IrInAs in F-43m by r2SCAN => formation energy per atom -0.1 eV atom⁻¹
ScRu2Ge2 in No. 139 by PBEsol => formation energy per atom -0.5 eV atom⁻¹
ScAl6N7 in P63 by r2SCAN => static εr 9
Mg2Ga2(CN2)5 in No. 2 by r2SCANh => calculated smallest valence-to-conduction band separation at the same k-point 3.70 eV, density 3.05 g cm⁻³